DFT results

Crystal	Space group	Theory	Remark	V/N [Å³ per atom]
orthorhombic CrAg$_{2}$	Cmcm, orthorhombic	DFT-PBEsol	not the ground state	16.3
Ni2HfSi	Pmma	DFT-PBEsol	-	13.2